La4NiGa3 (space group Pmm2); r²SCAN; average volume per atom 26.4 Å3/atom
Fe6Ni2Al (space group R-3); r²SCAN; largest local moment 2.73 μB; saturation magnetization 1.91 T; magnitude of the spin polarization at the Fermi level 58 %; energy advantage of parallel spin alignment over the best alternative arrangement 117 meV per magnetic atom
CuPdO2 (space group Pmna); r2SCAN+U; spin-spiral energy gain over the lowest collinear state 0.0 meV per magnetic atom; spin-spiral twist rate q 0 ° per nm; angular deviation δθ from collinearity for the nearest twisted spin pair in the magnetic spiral 0.00 degrees; fraction of the spin-twist energy cost canceled by competing exchange interactions 45 %
Cs3Sb2Br6Cl3(10-13) (space group P-3m1); r2SCAN+rVV10; surface energy 0.21 J/m2